Computed values

Crystal, Space group, Theory, Remark, Mixing energy relative to CsPbBr3 and KPbBr3 in the Cmcm structure [meV per atom]
ordered Cs0.5K0.5PbBr3, Amm2, HSE12, doubtful: it includes the strain energy of another functional's geometry, 0.501